r2SCAN on r2SCAN+rVV10 geometries run on hydroxylated α-Al2O3(0001) (15.3 bridging OH/nm²), adsorbed product of the step O-H* + O-Hf(NEtMe)3* → (O)2Hf(NEtMe)2* + HNEtMe (earlier: Hf(NEtMe)4 binds at O-H and loses NEtMe as HNEtMe), coverage 0.73 × 10¹⁴ cm⁻² (remark: the product may have lower forms) finished: vacuum-level shift upon adsorption (vs. the adsorbate-free surface) = 0.31 eV